Simulation summary

1. NbPtAg3Pd in Pm, Pm order: GGA-PBEsol DOS near EF (about ±0.4 eV) 0.646 states/eV per atom
2. ordered La2GeS0.5Se0.5 in #74, Imma ordered phase, 62% dissimilar pairs: r²SCAN (remark: doubtful) DOS near EF (about ±0.4 eV) 0.330 states/eV per atom
3. Ba4Zn6TlCdSn8 in #121: r2SCAN+SOC DOS near EF (about ±0.4 eV) 0.267 states/eV per atom
4. Zn4InPbSi2As8 in Amm2, +1% uniaxial strain along [010]: r²SCAN DOS near EF (about ±0.4 eV) 0.303 states/eV per atom, elastic strain energy 0.375 meV/atom, stress along the uniaxial loading direction (positive for tension) 0.765 GPa
5. Ca2Ru2O7 in #227: SCAN DOS near EF (about ±0.4 eV) 0.669 states/eV per atom
6. beta-Mn-type Mo3Al2C, uniaxial strain ε = -0.8% along [111]: r²SCAN DOS near EF (about ±0.4 eV) 0.623 states/eV per atom, elastic strain energy 0.693 meV/atom, stress along the uniaxial loading direction (positive for tension) -2.201 GPa
7. TiV3Te8 in #166, uud state: rVV10 DOS near EF (about ±0.4 eV) 0.769 states/eV per atom, spin polarization near EF 14.78 %, maximum site-projected spin moment 1.296 μB, total energy difference ΔE relative to the FM-initialised state 18.44 meV per V atom
8. Ge6Si5C3 in #8, uniaxial strain ε = +2% along [001]: MS-PBEl DOS near EF (about ±0.4 eV) 0.061 states/eV per atom
9. Mn5Fe2Ni7 in #123, +3.6% (001) biaxial strain, out-of-plane dimension fixed: HSE06 DOS near EF (about ±0.4 eV) 0.156 states/eV per atom, spin polarization near EF 49.55 %, maximum site-projected spin moment 4.075 μB
10. CrZn12 in #204: PBEsol+SOC (remark: not the ground state) DOS near EF (about ±0.4 eV) 0.418 states/eV per atom, maximum site-projected spin moment 2.668 μB, largest magnitude of the atomic orbital moment μL 0.031 μB
11. ordered TaMo0.5W0.5N in #11: GGA-PBEsol DOS near EF (about ±0.4 eV) 0.270 states/eV per atom
12. InMn4NiSe8 in #216: GGA-PBEsol DOS near EF (about ±0.4 eV) 0.680 states/eV per atom, spin polarization near EF 2.84 %, Voigt–Reuss–Hill shear modulus 21.00 GPa, VRH Young's modulus 55.42 GPa, elastic stiffness c11 69.56 GPa, elastic stiffness c12 41.95 GPa